{"formula": "tetragonal Cu2AlTi", "sg": "P4/nmm, no. 129", "case": "fixed TiNiCu2 cell", "xc": "DFT-r2SCAN", "mean distance to the nearest neighbour [Å]": 2.473, "mean distance from the Al site to its 10 nearest neighbours [Å]": 2.589}